Calculated properties

B3LYP-D4/C-PCM with no outer waters predicts that [Hf(C₃H₂O₄)(OH)₄]²⁻ in aqueous solution (octahedral, singlet, ligand bound by 2 carboxyl O; ligand, in any protonation state: malonate) has a d_min(Hf–O_carboxyl) of 2.201 Å, a greatest interatomic distance between hafnium and a carboxyl oxygen bonded to it of 2.224 Å, a shortest Hf–OH bond length of 2.039 Å and a longest Hf–O(hydroxo) distance of 2.081 Å.